Computed values

Formula	Symmetry	System	Method	Remark	Surface energy [J/m²]
Cu7Zn9	Pm-3m	(210) surface	DFT (LDA)	-	1.65
Ca6O8Sn	Fm-3m	(311) surface	DFT-r2SCAN	-	1.44
Au2Ca5	C2/c	(11-1) surface	r2SCAN+rVV10	-	0.72
AlO3Sc	R-3	(01-15) surface	DFT-r2SCAN	-	1.62
Na2AgP	Cmcm	(310) surface	r2SCAN+rVV10	-	0.71
CdMg2Se2Te	Cmc21	(110) surface	r2SCAN+rVV10	-	0.47
Cu4InY	F-43m	(331) surface	DFT-r2SCAN	-	1.64
BiCa2Pd2	Fdd2	(131) surface	DFT-r2SCAN	-	0.71
CaIn5O8	F-43m	(100) surface	DFT-r2SCAN	-	0.72
BHf5Sn3	P63/mcm	(10-10) surface	DFT-r2SCAN	-	1.42
Li4MgPd6Ag4Si16	F-43m	(211) surface	DFT-r2SCAN	-	1.04
AlOZr3	Cmcm	(001) surface	DFT-r2SCAN	-	1.91
N4ScTi5	C2/m	(11-2) surface	DFT-r2SCAN	-	1.72
GeHgS	Pmmn	(010) surface	r2SCAN+rVV10	perhaps lowered by a distortion	0.29
InPdY	P-62m	(30-32) surface	DFT-r2SCAN	-	1.19
AlCuSeTe	Cc	(11-1) surface	r2SCAN+rVV10	-	0.58
beta-MgPd3	Pm-3m	(100) surface	DFT-r2SCAN	-	1.57
Ba2O10W3	C2/m	(001) surface	r2SCAN+rVV10	-	0.89
Mg2S3Zn	Cc	(010) surface	r2SCAN+rVV10	-	0.71
In3N4Y	Cm	(11-1) surface	DFT-r2SCAN	-	1.34
Ba2W2N5	C2/m	(001) surface	r2SCAN+rVV10	-	0.71
Mg3Ni2Tb2	Cmmm	(111) surface, spin-restricted	DFT-r2SCAN	-	1.00
BaGa6Pd4	P-6m2	(11-20) surface	DFT-r2SCAN	-	0.89
Zr4Ga5	I4/mmm	(001) surface	DFT-r2SCAN	-	1.63